compound & symmetry & method & net magnetic moment [μB per atom] \\
\hline
anti-ThCr2Si2-type La$_2$BiO$_2$ & - & r²SCAN & 0.00 \\
Be16GeSi15As32 & I-4 & r²SCANh & 0.00 \\
MgCdPo2 & R3m & r²SCAN+rVV10 & 0.00 \\
MgNb$_3$O$_8$ & Cm & r²SCAN & 0.00 \\